[r2SCAN+rVV10] amorphous SiO2 with 4.1 OH per 100 Å² of surface, reaction [C4H7O2]* + HfCl4 → Cl* + [C4H7O2]HfCl3 at a full inhibitor layer of butanoic acid (bound by nPrCOOH + OH* → C4H7O2* + H2O; 3.4 per nm²), slab cell with a surface area of 1.45 nm² (remark: not checked against measurements; an unconfirmed saddle; one patch of a glass that a learned potential made; the slab has a lower form): ETS relative to the separated reactants = -0.10 eV, ΔE‡ (from the adsorbed state) = 1.55 eV